DFT results

| Compound | System | Functional | Remark | Zero-point energy correction to the reaction enthalpy [kJ/mol] |
|---|---|---|---|---|
| gas-phase reaction Mo(CO)5 + C6H5OH → MoH(OC6H5)(CO)5 | second reactant: a molecular model of a phenolic hydroxyl; surface modeled: an oxidised carbon mask, or a resist | ωB97X-D3(BJ) | the path may end in a higher isomer of the product | -8.4 |
| the gas-phase oxidative addition Ru(dmbd)(CO)2 + CH3OH → RuH(CH3O)(dmbd)(CO)2 | dmbd: 2,3-dimethylbutadiene | ωB97X-D3(BJ) | a species has a lower, rearranged form | -0.2 |